formula, system, functional, remark, result
Si(001) surface covered with SiO2, "Si dangling bond (backed by three Si, a centre of the Pb family) near the interface, 0.9 Å into the Si from interface 1, total charge 0, reaction: Si-H + HF → Si-F + H2", r²SCAN+rVV10, one path at one site in one model; not checked against measurements, "initial state (IS) energy with the noninteracting neutral passivated defect and HF gas molecule as the reference -0.19 eV; energy of the transition state with respect to a lone neutral passivated site and a free HF molecule 1.23 eV; energy of the reaction end point, taking the isolated charge-neutral passivated site plus HF(g) as zero -1.00 eV; reaction energy from isolated reactants to isolated products -1.00 eV"
Si_2O≡Si dangling bond near the Si(001)/HfO2 interface, "0.4 Å into the Si from interface 1, the upper (001) face of Si against HfO2, total charge 0, reaction: Si-H + HF → Si-F + H2", RPBE, one path at one site in one model; not checked against measurements, "initial state (IS) energy with the noninteracting neutral passivated defect and HF gas molecule as the reference 0.59 eV; energy of the transition state with respect to a lone neutral passivated site and a free HF molecule 1.17 eV; energy of the reaction end point, taking the isolated charge-neutral passivated site plus HF(g) as zero -0.37 eV; reaction energy from isolated reactants to isolated products -1.00 eV"
Ge dangling bond backed by two Ge atoms and one Si atom near the interface of SiO2 on Si0.25Ge0.75(001) at its own lattice constant, "0.5 Å into the Si0.25Ge0.75 from interface 2, total charge 0, reaction: Ge-H + HF → Ge-F + H2", HISS, one path at one site in one model; not checked against measurements, initial state (IS) energy with the noninteracting neutral passivated defect and HF gas molecule as the reference -0.04 eV; energy of the transition state with respect to a lone neutral passivated site and a free HF molecule 1.80 eV; reaction energy from isolated reactants to isolated products -0.11 eV
interfacial Si dangling bond with two Si and one Ge neighbours at SiO2 on Si0.5Ge0.5(001) coherently strained to Si, "0.8 Å into the Si0.5Ge0.5 from interface 2, total charge 0, reaction: Si-H + HF → Si-F + H2", r²SCAN+rVV10, one path at one site in one model; the reactants have a lower arrangement; not checked against measurements, initial state (IS) energy with the noninteracting neutral passivated defect and HF gas molecule as the reference -0.19 eV